{"compound": "tetragonal Ba4Nb4O24Pb2SnTi4", "space_group": "No. 111", "method": "Meep, on r2SCAN", "transmission of the wire grid at 248 nm [%]": 41}